{"compound": "Sr2EuSbO6", "space_group": "P21/c", "measured": "Sr2EuSbO6 (tetragonal): density = 6.3 g/cm³", "method": "r²SCAN", "crystal density [g/cc]": 6.27, "ΔE vs. competing phases [meV atom⁻¹]": -38, "atomisation energy per atom [eV atom⁻¹]": 5.27}